hybrid DFT (HSE06) predicts that a Si dangling bond (backed by two O and one Si) with added Br near the interface of SiO2 on Si(001) (model 2) (0.9 Å into the amorphous SiO2 from interface 1) (remark: one site in one model; shallow levels aren't counted; a lower structure may be missing; its depth differs with its charge) has an equilibrium charge state for any Fermi level position in the Si gap of 0.00 e.
TASK predicts that an O vacancy near the interface of HfO2/SiO2 on the Si(001) substrate (amorphous SiO2 at its second interface with HfO2 (interface 3), 0.8 Å into the SiO2, site with 2 bonds to Hf and 1 to Si) (remark: one site in one model; shallow levels aren't counted; the defect moves or rebonds away from this site) has an equilibrium charge state for any Fermi level position in the Si gap of 0.00 e.